First-principles data

CaRh3Ge2 (P6/mmm) / OFR2 / calculated band gap: 0.00 eV
tetragonal tungsten ruthenium cobalt silicide (WRu3CoSi5) (P4mm), -1.2% biaxial strain in the (001) plane / r²SCAN / a-axis lattice constant: 2.876 angstrom / c lattice constant: 14.66 angstrom / crystal density: 9.396 g/cm^3 / avg. NN distance rNN: 2.488 angstrom / shortest Ru–X distance (X in the first shell): 2.507 angstrom / d_max from Ru to its first coordination shell: 3.099 angstrom
SrMoS3 (Pm-3m), at 6 GPa / HSE06 / average volume per atom: 20.0 A^3/atom
trigonal strontium nickel bismuth oxide (Sr3NiBi2O9) (P-3m1) / PBEsol / average volume per atom: 13.6 A^3/atom